First-principles data

formula	space group	case	theory	remark	electrical resistivity in the T → 0 limit [uOhm cm]	specific residual resistivity of the defects ρ$_0$/c [μΩ cm per % of sites]
Ir (iridium)	Fm-3m	randomly distributed Nb_Ir substitutional defects, 12.0 per 100 lattice sites, atoms at rest, averaged over directions	PBEsol + Kubo-Greenwood	spin-orbit coupling, which is left out, would probably raise it	33.7	2.8
CuAl$_2$ (copper dialuminide)	I4/mcm	randomly distributed Ta_Al substitutional defects, 6.2 per 100 lattice sites, or 9% of the Al sites, atoms at rest, averaged over directions	LDA + Kubo-Greenwood on PBEsol geometries	-	72.9	12
NiSi (nickel monosilicide)	Pnma	randomly distributed In_Si substitutional defects, 12.0 per 100 lattice sites, or 24% of the Si sites, atoms at rest, averaged over directions	LDA + Kubo-Greenwood on PBEsol geometries	a cell changed shape, which a film might not allow	53.1	4.4